compound  space group  functional  result
ordered SrMg₁.₅Zn₀.₅  No. 166  DFT (r2SCAN)  second-order elastic constant C11 55.2 GPa; second-order elastic constant C12 18.9 GPa; second-order elastic constant C13 14.4 GPa; second-order elastic constant C33 57.1 GPa; second-order elastic constant C44 17.0 GPa; second-order elastic constant C14 5.3 GPa
Be₂PH  No. 6  DFT (r2SCAN)  second-order elastic constant C46 10.2 GPa
Os₂NdSi₂  No. 139  DFT (r2SCAN)  second-order elastic constant C11 293 GPa; second-order elastic constant C12 98.7 GPa; second-order elastic constant C13 104 GPa; second-order elastic constant C33 223 GPa; second-order elastic constant C44 95.8 GPa; second-order elastic constant C66 119 GPa
NbSe2Cl2  P-1  r2SCAN+rVV10  second-order elastic constant C11 78.9 GPa; second-order elastic constant C12 39.5 GPa; second-order elastic constant C13 9.2 GPa; second-order elastic constant C22 106 GPa; second-order elastic constant C23 9.6 GPa; second-order elastic constant C33 29.0 GPa
Ca2Pt3AuGe4  P-4m2  DFT (r2SCAN)  second-order elastic constant C11 159 GPa; second-order elastic constant C12 67.5 GPa; second-order elastic constant C13 102 GPa; second-order elastic constant C33 167 GPa; second-order elastic constant C44 25.9 GPa; second-order elastic constant C66 12.1 GPa
ZnCa₂F₈  No. 2  DFT (r2SCAN)  second-order elastic constant C44 36.7 GPa; second-order elastic constant C55 21.8 GPa; second-order elastic constant C66 26.4 GPa; second-order elastic constant C14 5.7 GPa; second-order elastic constant C15 -5.5 GPa; second-order elastic constant C16 1.9 GPa
InFe₄Sb₁₂  No. 204  DFT (r2SCAN)  second-order elastic constant C11 167 GPa; second-order elastic constant C12 25.7 GPa; second-order elastic constant C44 42.4 GPa
Sc7Zr  Pmm2  DFT (r2SCAN)  second-order elastic constant C44 37.8 GPa; second-order elastic constant C55 36.3 GPa; second-order elastic constant C66 37.3 GPa
RuNi₂Ca₄C₅  No. 12  DFT (r2SCAN)  second-order elastic constant C44 29.3 GPa; second-order elastic constant C55 74.0 GPa; second-order elastic constant C66 9.3 GPa; second-order elastic constant C15 -19.1 GPa; second-order elastic constant C25 -1.7 GPa; second-order elastic constant C35 -16.4 GPa
AlTiO3  P1  r2SCAN+U  second-order elastic constant C45 1.5 GPa; second-order elastic constant C46 -31.1 GPa; second-order elastic constant C56 1.7 GPa
BiYTe₃  No. 160  r2SCAN+rVV10  second-order elastic constant C11 67.3 GPa; second-order elastic constant C12 17.9 GPa; second-order elastic constant C13 16.2 GPa; second-order elastic constant C33 42.2 GPa; second-order elastic constant C44 19.0 GPa; second-order elastic constant C14 -8.1 GPa
Al₂Au₄Ca₃  No. 12  DFT (r2SCAN)  second-order elastic constant C11 79.2 GPa; second-order elastic constant C12 67.6 GPa; second-order elastic constant C13 48.5 GPa; second-order elastic constant C22 119 GPa; second-order elastic constant C23 52.3 GPa; second-order elastic constant C33 99.1 GPa